Simulation summary

According to PBEsol+DMFT, a substitutional Co dopant (7-fold site) in alpha-rhombohedral B (1 out of 48) has a largest persistent d-electron local moment in the paramagnet of 0.000 μB and a largest unscreened (instantaneous) d-shell local moment of 1.325 μB.

According to GGA-PBEsol, Pb substituting for Ga in ZrNi4Ga (F-43m) (1 in 4) has a near-Fermi-level density of states (DOS, window half-width ≈ 0.4 eV) of 0.845 states/eV per atom.

According to r2SCAN+SOC, Ca₂IrRhZn₄ (Amm2) has an enthalpy of formation of -0.41 eV/atom.

According to SOGGA, B₄CaV (P6/mmm) has a near-Fermi-level density of states (DOS, window half-width ≈ 0.4 eV) of 0.332 states/eV per atom.

According to HISS, the (001) facet of LiO₆ScSi₂ clinopyroxene (C2/c) (10.1 Å slab) has a computed Eg^dir of 5.688 eV.

At the r²SCAN level, Pb₇Pd₇Sn (Pm) shows an enthalpy of formation of -0.28 eV/atom.

At the MACE-MPA-0 (machine-learned potential) level, Hf₂In₃Zr (Cmmm) shows a GH of 50.74 GPa, an E_VRH of 131.5 GPa, a ν (Hill average) of 0.295, an aggregate compressional wave velocity VP of 4.171 km/s, a polycrystalline transverse sound velocity of 2.248 km/s and a Debye temperature derived from elastic moduli of 267.3 K.

According to MACE-MPA-0 (machine-learned potential), CoIr₂Ru (I4/mmm) has a wavenumber of the lowest-lying optical phonon at the Brillouin zone centre (negative if imaginary) of 114.6 cm⁻¹.